Computed values

Calculations on ScTaS4 (P2, no. 3) with r2SCAN+rVV10 (remark: without LO-TO splitting) yield a highest optical phonon frequency at Γ of 378 cm⁻¹.
Calculations on HgNb3S6 (P-6m2, no. 187) with DFT (r2SCAN) yield a volume of 21.0 Å3/atom.
With a calculation of effective masses (r2SCAN on HSE06's structure, without spin-orbit coupling), we obtain for Li5AgAs2 (I-42d) a mean hole effective mass mh* of 0.42 m0, an electron DOS mass of 0.56 m0, an electron effective mass in the lightest direction of 0.38 m0, an electron effective mass in the heaviest direction of 0.66 m0, an energy of the next band above the CBM at the same k-point, relative to the CBM of 0.05 eV and a valence-band DOS effective mass of 0.63 m0.
With rev-vdW-DF2, we obtain for CsAuCl3 (P2/m, no. 10) a calculated energy gap of 0.00 eV.